crystal	space group	theory	result
tetragonal CaAu8Zn4	No. 139	r2SCAN	electrons per atom (filled shells, Au 5d) 9.8; band centre from the Fermi level (filled shells, Au 5d) -4.73 eV; electrons per atom (filled shells, Zn 3d) 10; band centre from the Fermi level (filled shells, Zn 3d) -7.83 eV
orthorhombic Sr3Zn3Al2	No. 63	r2SCAN	electrons per atom (filled shells, Zn 3d) 10; band centre from the Fermi level (filled shells, Zn 3d) -7.25 eV; electrons per atom (filled shells, Al 3p) 3.4; band centre from the Fermi level (filled shells, Al 3p) -1.77 eV
rhombohedral Tl3PaPu3S8	No. 166	r2SCAN+rVV10	electrons per atom (filled shells, Tl 6s) 1.9; band centre from the valence band top (filled shells, Tl 6s) -5.37 eV; electrons per atom (filled shells, Tl 6p) 0.8; electrons per atom (filled shells, Pa 6d) 2.4; electrons per atom (filled shells, Pa 5f) 1.7; band centre from the valence band top (filled shells, Pa 5f) -1.54 eV
BaMg2ZnSi	I4mm	r2SCAN	electrons per atom (filled shells, Ba 5p) 6.0; band centre from the Fermi level (filled shells, Ba 5p) -13.57 eV; electrons per atom (filled shells, Zn 3d) 10; band centre from the Fermi level (filled shells, Zn 3d) -7.27 eV; electrons per atom (filled shells, Si 3p) 4.3; band centre from the Fermi level (filled shells, Si 3p) -1.92 eV